When the initial complex formed between Pt(CH3)(OH)(CO)2 and H2O in the gas phase before protolytic cleavage to Pt(OH)2(CO)2 and CH4 (S = 0) is calculated with ωB97X-D3(BJ), the Pt-C distance (bond that the reaction breaks) is 2.06 Å, the Pt-C Mayer bond order (bond that the reaction breaks) is 0.90, the H-O distance (bond that the reaction breaks) is 0.98 Å, the H-O Mayer bond order (bond that the reaction breaks) is 0.96, the Pt-O distance (bond that the reaction forms) is 3.48 Å and the Pt-O Mayer bond order (bond that the reaction forms) is 0.00.
When the gas-phase protolysis Pt(CH3)(cod)(OH) + H2O → Pt(cod)(OH)2 + CH4 (cod: 1,5-cyclooctadiene) is calculated with ωB97X-D3(BJ), the Pt-C distance (reacting bond in the first reactant) is 2.04 Å, the Pt-C Mayer bond order (reacting bond in the first reactant) is 0.93, the Hirshfeld charge on the Pt in the first reactant is 0.43 e, the H-O distance (reacting bond in the second reactant) is 0.96 Å and the H-O Mayer bond order (reacting bond in the second reactant) is 1.00.